Calculated properties

1. protolytic elimination of HCl from ReCl5 + HI to form ReCl4I in the gas phase: PBE0-D3(BJ)//ωB97X-D3(BJ) (remark: the same calculation in ωB97M-V missed its lab check on transition metals' reaction enthalpies; strong spin-orbit coupling is left out) heat of reaction ΔH at 298 K -18.0 kJ/mol
2. OH-terminated α-cristobalite SiO2(101) with 4.9 single Si-OH groups per nm², band of the antisymmetric Si-C stretch of CH3 bonded to Si (mixed with the rock of CH3 bonded to Si; skeletal bend at Si bonded to two C and two O; one mode per cell) at the reacting site after the step O-H* + SiMe3(OEt) → O-SiMe2(OEt)* + CH4, simulation cell of 1.6 nm²: rev-vdW-DF2 (remark: not checked against measurements; the product may have lower forms) integrated IR absorption intensity per cell, polarised along the surface normal 1.6 km/mol